LDA run on LaTiPt2Ga [I-4m2] finished: density of states within about 0.2 eV of the Fermi level = 0.935 states/eV per atom